Calculated properties

Within DFT (PBE), a (110)-oriented TiSnS4 surface in Imma (10.2 Å slab) is found to have an E_vac − E_CBM of 5.4 eV.

a (100)-oriented ordered Sc0.6In0.4N surface in C2/m (9.3 Å slab) was studied in DFT (PBEsol), where its E_vac − E_CBM equals 3.6 eV.

A sheet of HfSSe in P2_1/m (number of layers: 2) was studied in DFT-LDA, where its E_vac − E_CBM equals 5.4 eV.

A sheet of Al2TeSe in R3m (2 layers) was studied in vdW-DF-cx, where its E_vac − E_CBM equals 4.0 eV.

Within PBE+D3(BJ), a (11-20)-oriented CuPt-ordered In0.5Al0.5P surface (8.0 Å slab) is found to have an E_vac − E_CBM of 4.0 eV.

The (010) surface of TiSiN2O in Cc (11.6 Å film) was studied in DFT (PBE), where its E_vac − E_CBM equals 3.4 eV.

The (11-20) surface of LiAlS2 in R3m (3.8 Å film) was studied in DFT (PBE), where its E_vac − E_CBM equals 2.9 eV.

a (11-20)-oriented AgCuAl2O4 surface in P-6m2 (4.4 Å slab) was studied in DFT (PBE), where its E_vac − E_CBM equals 3.6 eV.

a (100)-oriented rutile GeO2 surface (11.1 Å slab) was studied in HSE06@PBE, where its E_vac − E_CBM equals 5.9 eV.

Within DFT (PBE), a (11-20)-oriented GaAl2N3 surface in P3m1 (9.4 Å slab) is found to have an E_vac − E_CBM of 3.4 eV.

Within DFT-LDA, a sheet of InSbSe3 in R3m (1-layer-thick film) (remark: doubtful) is found to have an E_vac − E_CBM of 4.6 eV.

Within PBE+D3(BJ), a sheet of Ga6Se5S (remark: doubtful) is found to have an E_vac − E_CBM of 3.6 eV.

a (100)-oriented Ga2AlAsSb2 surface in Imm2 (6.4 Å slab) was studied in DFT (PBE), where its E_vac − E_CBM equals 4.7 eV.

The (010) surface of Sc2Se3 in Pnma (5.7 Å film) was studied in DFT (PBE), where its E_vac − E_CBM equals 4.6 eV.

Within DFT (PBE), a fluorine atom occupying an oxygen lattice site (site 1 of 3) in a sheet of PAsO4 (1 of 16 replaced) (remark: doubtful) is found to have an E_vac − E_CBM of 4.4 eV.

The (001) surface plane of bridgmanite (MgSiO3) in Pnma (9.5 Å slab) was studied in DFT-LDA, where its E_vac − E_CBM equals 3.4 eV.

Within DFT (PBEsol), a (110)-oriented zinc-blende Si0.5Ge0.5 surface (slab thickness 7.9 Å, H-passivated) is found to have an E_vac − E_CBM of 3.4 eV.

Within HSE06@PBE, a (11-20)-oriented InAl2N3 surface in P3m1 (9.8 Å slab) is found to have an E_vac − E_CBM of 3.9 eV.

The (11-20) surface of SnGe in R-3m (6.5 Å film, hydrogen-capped) was studied in DFT-LDA, where its E_vac − E_CBM equals 4.1 eV.

Within r2SCAN+D3(BJ), a sheet of BeCl2 in P-3m1 (number of layers: 3) is found to have an E_vac − E_CBM of 1.5 eV.

a (010)-oriented orthorhombic Cd2SnO4 surface (10.0 Å slab) was studied in DFT-LDA, where its E_vac − E_CBM equals 5.6 eV.

a (010)-oriented Sr3As4 surface in Fdd2 (8.9 Å slab) was studied in HSE06@PBE, where its E_vac − E_CBM equals 2.4 eV.

Experiment gives MgO (Fm-3m) an electron affinity of 1 eV. Within DFT (PBEsol), the (10-10) surface of wurtzite MgO in P63mc (17.2 Å film) is found to have an E_vac − E_CBM of 2.6 eV.

The (010) surface of Na2SeO4 in Fddd (7.8 Å film) was studied in vdW-DF-cx, where its E_vac − E_CBM equals 3.3 eV.

A sheet of ordered InTe0.5Se0.5 was studied in HSE06@PBE (remark: doubtful), where its E_vac − E_CBM equals 4.0 eV.

Within r2SCAN+rVV10, a sheet of CdI2 in R3m (number of layers: 3) is found to have an E_vac − E_CBM of 3.9 eV.

Within DFT (PBE), a (11-20)-oriented AuGaSTe surface in R3m (6.4 Å slab) is found to have an E_vac − E_CBM of 4.5 eV.

a (11-20)-oriented 2H-LiNbS2 surface in P6_3/mmc (8.4 Å slab) was studied in DFT (PBE), where its E_vac − E_CBM equals 4.0 eV.

Within r2SCAN meta-GGA, a (100) film of GaAlO3 (film thickness ~12 Å, plane indexed on the ordered lattice) is found to have an E_vac − E_CBM of 3.5 eV.

Within HSEsol, a sheet of As2S3 is found to have an E_vac − E_CBM of 3.5 eV.

The (11-20) surface of ilmenite CdSnO3 in R-3 (8.2 Å film) was studied in r2SCAN meta-GGA, where its E_vac − E_CBM equals 5.4 eV.

Within HSE06 hybrid DFT, the (010) surface of Ge2Sb2Te5 in Cm (6.0 Å film) is found to have an E_vac − E_CBM of 3.7 eV.